compound  symmetry  functional  cell volume per atom [Å³ per atom]
YRhZn2Cd2  Imm2  GGA-PBEsol  17.5